Calculated properties

| Formula | Space group | Case | Functional | on-site force constant of Mn along the softest direction [eV/Å²] | on-site force constant of Mn along the intermediate principal axis [eV/Å²] | on-site IFC of Mn (stiffest axis) [eV/Å²] |
|---|---|---|---|---|---|---|
| monoclinic HfO2 | No. 14 | Mn_Hf defect, -2 charge state with 5 unpaired e⁻ | hybrid DFT (HSE06) | 7.3 | 9.4 | 10.4 |
| rutile O2Sn | - | Mn_Sn defect, neutral defect with 3 unpaired electrons | hybrid DFT (HSE06) | 20.0 | 22.1 | 29.1 |